With PBEsol+D3(BJ), we obtain for a neutral V_O center (next to 1 As) in Li6SbAsO8 (P2, no. 3) (32-atom cell, chemical potentials of the pure elements) (remark: doubtful: it includes the strain energy of another functional's geometry) an E_f of 3.53 eV. With MACE-MPA-0 (machine-learned potential), we obtain for a neutral Ti vacancy in TiMo (Cmmm) (32-atom cell, Mo-rich) an E_f of 2.61 eV. With DFT-PBEsol, we obtain for a neutral V_Si center (next to 4 Si) in GeSi3 (P3m1, no. 156) (supercell of 72 atoms, under silicon-rich conditions) (remark: doubtful) an E_f of 2.28 eV. Calculations on a neutral V_O center in Ca3Cu2O4Cl2 (I4/mmm, no. 139) (44-atom cell, chemical potentials of the pure elements) with r2SCAN+D4 (remark: doubtful: it includes the strain energy of another functional's geometry) yield an E_f of 3.07 eV. With DFT (LDA), we obtain for a neutral W_Mo center in MoWS4 (P-6m2, no. 187) (24-atom cell, chemical potentials of the pure elements) (remark: doubtful: it includes the strain energy of another functional's geometry) an E_f of 0.16 eV. Calculations on a neutral V_Cl center (next to 2 Ni) in NiSnO2Cl2 (Pmm2, no. 25) (24-atom cell, chemical potentials of the pure elements) with vdW-DF-cx yield an E_f of 2.76 eV. With DFT-PBE, we obtain for a neutral V_Mg center (next to 3 S and 1 Se) in Mg2SSe (R3m, no. 160) (32-atom cell, chemical potentials of the pure elements) an E_f of 5.58 eV. With DFT (LDA), we obtain for a neutral Hf vacancy in HfZrO4 (P-4m2) (24-atom cell, from the pure elements) (remark: doubtful: it includes the strain energy of another functional's geometry) an E_f of 17.76 eV.